Calculated properties

Formula	Symmetry	System	Method	Remark	Net spin moment of the cell [μB]	Largest spin moment on one atom [μB]
C2CaK2O6	R-3m	Al_{C}, 12.5% Al	DFT (PBEsol)	doubtful: the moment doesn't fit the electron count, so bands are partly filled on this k-mesh	0.713	0.080
AlIn3N4	P3m1	V_{In}× (site 2 of 3), 32-atom cell	DFT (PBEsol)	doubtful: the moment doesn't fit the electron count, so bands are partly filled on this k-mesh	2.78	0.518
CsCl-type rubidium iodide	Pm-3m	S_{I}, 1 in 16	DFT (PBEsol)	-	1	0.794
nickel(II) oxide	R-3m	Li_{Ni}, 1 in 14	WC	-	1	1.322
As4Ga2In3P	Cm	V_{Ga}× (site 1 of 2), 30-atom cell	DFT (PBE)	doubtful: the moment doesn't fit the electron count, so bands are partly filled on this k-mesh	1.188	0.141
Mn3O8Zn2	P63mc	Zn_{i}×, 26-atom cell	DFT (PBEsol)	-	16	2.158
Br2CdI2Mg	Pmm2	Se_{I} (next to 2 Cd), 1 in 8	PBE+D3(BJ)	-	1.002	0.485
WMoS2Te2	P-6m2	P substituting for S, under -1.6% of biaxial strain in the (0001) plane (on the ordered crystal's own axes), 1 in 8	DFT-LDA	doubtful	0.292	0.032
thorium titanate	C2/c	Mn_{Ti}, 1 in 8	r2SCAN+rVV10	-	3	2.469
ScAl2N3	P63mc	Hg substituting for Sc, 1 in 6	DFT (PBEsol)	-	1	0.175
zinc-blende GaP	F-43m	neutral P vacancy, 32-atom cell	PBEsol+D3(BJ)	doubtful	0.306	0.018
KLi2NaSe2	P4mm	P_{Se} (site 1 of 2), under +1% of biaxial strain in the (001) plane, 12.5% P	RPBE+D3	-	1	0.245
cubic aluminum phosphide	-	Al_{P}×, 32-atom cell	DFT (PBE)	-	1.998	0.166
MgZnSiO4	I212121	In substituting for Zn, 1 in 4	DFT (PBEsol)	doubtful: the k-mesh, or the interpolation on it, may be too coarse	0.407	0.121
HfO8Ti2Zr	Cmm2	Cl_{O} (site 2 of 4), 1 in 16	DFT (PBE)	-	0.999	0.298
boron nitride	Fmm2	V_{N}×, 24-atom cell	rSCAN	-	0.978	0.045
CdSe2Zn	P-4m2	V_{Zn}×, under +3% of biaxial strain in the (001) plane, 32-atom cell	WC	doubtful: the moment doesn't fit the electron count, so bands are partly filled on this k-mesh	0.888	0.127
CrO5Pb2	C2/m	V_{O}× (site 3 of 4), 32-atom cell	r2SCAN meta-GGA	-	2	0.767
Ge2MgO6Zn	R3	N_{O} (3-fold site), 1 in 24	r2SCAN+D3(BJ)-ATM	-	1	0.603
scandium tantalate	Cmmm	Sc_{Ta}×, 24-atom cell	LAK	doubtful: the moment doesn't fit the electron count, so bands are partly filled on this k-mesh	1.281	0.229
HfO8Zr3	Pmm2	Nb_{Zr} (site 1 of 2), 1 in 6	revPBE	-	1	0.717
BaSrTiO4	I4mm	neutral Ba vacancy, 35-atom cell	DFT (PBEsol)	-	2	0.143
Ge3N8Si3	R3	V_{N}× (next to 1 Ge and 2 Si), 28-atom cell	PBE+D3(BJ)	-	1	0.375
Cd2S4SeZn3	Cm	V_{Cd}× (site 2 of 2), 30-atom cell	DFT (PBE)	doubtful: the moment doesn't fit the electron count, so bands are partly filled on this k-mesh	1.131	0.154